Simulation summary

## first intermediate in the cleavage of the Al–P bond of the AlP cluster model AlCl2(H2O)-PH2 by HBr in aqueous solution, 3 further explicit waters, etchant at 1 mol/L, its parts already together, a path on which the metal first binds the new group; at this point: with the bond whole and no new group other than water on the metal
ωB97M-V/SMD//B3LYP-D4 results
Wiberg bond index (WBI) for the Al-P bond to the departing group: 0.48
intrinsic atomic orbital partial charge on the central aluminum atom: 1.09 e
IAO partial charge of the leaving phosphorus atom: 0.24 e